Simulation summary

tetragonal Y$_{2}$PdGe$_{2}$ (space group P4/mbm, tetragonal)
functional: GGA-PBEsol
volume: 20.0 Å³ per atom

rhombohedral Y$_{3}$Sc$_{2}$ (space group R$\bar{3}$m, rhombohedral)
functional: GGA-PBEsol
volume: 27.8 Å³ per atom

orthorhombic Ti$_{5}$VSn$_{2}$O$_{2}$ (space group Amm2, orthorhombic)
functional: GGA-PBEsol
volume: 14.4 Å³ per atom

Zr2Rh2Ag (space group P4/mbm)
functional: SevenNet-l3i5 (machine-learned potential)
volume: 18.6 Å³ per atom

tetragonal TaTiNb$_{2}$Zn$_{12}$ (space group I4/mmm, tetragonal)
functional: r²SCAN+rVV10
volume: 14.6 Å³ per atom

tetragonal Co$_{2}$ZnAl$_{3}$ (space group P4/mmm, tetragonal)
functional: r²SCAN
volume: 12.5 Å³ per atom

monoclinic In$_{5}$AlP$_{6}$ (space group Pm, monoclinic)
functional: r²SCAN
volume: 24.8 Å³ per atom

orthorhombic Mn$_{2}$Co$_{3}$PtNi$_{2}$ (space group Cmmm, orthorhombic)
functional: PET-OMat-S (machine-learned potential)
volume: 11.9 Å³ per atom